First-principles data

formula	space group	functional	result
LiCe3SiS7	P63	r2SCAN meta-GGA	minimum Si–S interatomic distance 2.10 Å; minimum Li–S interatomic distance 2.60 Å; minimum Ce–S interatomic distance 2.84 Å
intermetallic Th5Sn3	P63/mcm, #193	r2SCAN meta-GGA	minimum Th–Sn interatomic distance 3.21 Å; closest Th–Th contact distance 3.24 Å